First-principles data

compound, symmetry, method, shear modulus [GPa], Young's modulus [GPa]
ordered K₀.₅Na₀.₃₇₅Li₀.₁₂₅Si, P2₁/c, r²SCAN, 9, 23
TaVO₅, P2₁/c, r²SCAN+U+rVV10, 38, 85